Formula  Symmetry  System  Functional  Remark  Result
NiFe  Pmmn, No. 59  (100) face, film thickness 6.3 Å  LDA  -  E_vac − EF 4.16 eV
SnGeTe2Se2  -  sheet  PBE  doubtful: the cell and its end members may not have kept one structure  alloy formation energy referenced to the corresponding SnGeSe4 and SnGeTe4 sheets 31.42 meV/atom
Co2HfSi2  I4/mmm, No. 139  -  MACE-MPA-0 (machine-learned potential)  -  cell volume per atom 13.5 Å3/atom
HfRu2IrO8  Immm, No. 71  arsenic on the oxygen site (AsO) (next to 1 Hf and 2 Ru), on 1 of 16 sublattice sites  PBE  doubtful: it includes the strain energy of another functional's geometry  substitutional energy 4.90 eV